DFT results

| Formula | System | Theory | Remark | Impurity segregation energy with respect to the substitutional position in bulk Cu (negative = attractive) [eV] |
|---|---|---|---|---|
| sigma-5 (310)[001] symmetric tilt grain boundary in fcc Cu with Zr impurity | Cu-site substitution at the loosest site, GB area per solute 0.81 nm² | DFT-r2SCAN | this method missed its lab check | -1.71 |